Calculated properties

* NiAl (CsCl prototype), Σ5 (310)[001] symmetric tilt GB, Ti on Ni site, substituting for Ni 1.2 Å from the boundary plane, one solute atom per 0.78 nm²: r²SCAN (remark: not checked against measurements) segregation energy from a substitutional site in bulk NiAl (negative if bound) -1.48 eV